We ran SCAN+rVV10 on the (10-10) surface of MgScGa (P63/mmc) (8.2 Å film) (remark: doubtful: it includes the strain energy of another functional's geometry) and found that its surface formation energy is 1.8 J/m².

When Sn2AgAuCo (11-20) (P3m1, trigonal) (6.5 Å film) is calculated with r2SCAN (remark: doubtful: the cells may differ in a second way, such as a distortion that only some of them made, so their differences needn't come from the stated change), the surface formation energy is 0.7 J/m².

We ran r2SCAN on Cu4Au5Ge (110) (P4/mmm, tetragonal) (4.4 Å film) and found that its surface formation energy is 1.0 J/m².

We ran r2SCAN on the (110) surface of La5InSe4 (I4/m) (13.7 Å film) and found that its surface formation energy is 0.7 J/m².

We ran PBEsol on Co3TaTi2 (001) (Imma, orthorhombic) (17.6 Å film) and found that its surface formation energy is 2.5 J/m².

When W2Si3Ge (010) (Amm2, orthorhombic) (6.9 Å film) is calculated with MACE-MPA-0 (machine-learned potential), the surface formation energy is 1.7 J/m².

When CuAgTeO (100) (P4/nmm, tetragonal) (11.3 Å film) is calculated with PBEsol, the surface formation energy is 0.2 J/m².

When GaZr2C (11-20) (R3m, rhombohedral) (6.6 Å film) is calculated with PET-OMat-S (machine-learned potential), the surface formation energy is 1.6 J/m².

We ran r2SCAN on Cr2MoW3 (101) (P4/mmm, tetragonal) (5.8 Å film) and found that its surface formation energy is 3.5 J/m².

When ZnPdRhMg (110) (F-43m, cubic) (6.4 Å film) is calculated with HISS+SOC (remark: doubtful: it includes the strain energy of another functional's geometry), the surface formation energy is 1.6 J/m².

When CoMgAs (010) (Pnma, orthorhombic) (7.9 Å film) is calculated with HSE06 (remark: doubtful: it includes the strain energy of another functional's geometry), the surface formation energy is 1.2 J/m².

When the (010) surface of Nb5TiC6 (C2/m) (9.4 Å film) is calculated with PBEsol, the surface formation energy is 3.5 J/m².